We ran LDA on CuIrAs₂I₂ (space group #14) (at p = 4 GPa) and found that its volume is 20 Å³ per atom.
When a two-dimensional (2D) nanosheet of Bi₂PbTe₄ is calculated with HSE06@PBE, the ionization potential is 5.5 eV.
When Hf₃WO₈ (space group #10) (cell parameters taken from WRu₃O₈) is calculated with r2SCAN, the density of states within about 0.4 eV of the Fermi level is 0.383 states/eV per atom.
When VNbCrN₃ (space group #189) is calculated with PET-OMat-S (machine-learned potential), the shear modulus (Hill average) is 129.7 GPa, the Young's modulus (Hill average) is 335.9 GPa, the highest zone-centre vibration of the computed cell is 668.5 cm⁻¹, the energy relative to the P-6 order is -5.356 meV/atom, the Poisson's ratio (Hill average) is 0.295 and the longitudinal speed of sound in a polycrystal is 8.261 km/s.